{"compound": "SrCu₂O₂", "space_group": "I4₁/amd, #141", "system": "temperature: 300", "method": "PET-MAD, anharmonic (SCPH), on a structure that the potential relaxed and DFT didn't", "anharmonicity σ, without zero-point motion, at 300 K by SCPH in a learned potential": 0.25}
{"compound": "YAl3B4O12", "space_group": "R32", "system": "temperature: 300", "method": "PET-MAD, anharmonic (SCPH), on a structure that the potential relaxed and DFT didn't", "anharmonicity σ, without zero-point motion, at 300 K by SCPH in a learned potential": 0.16}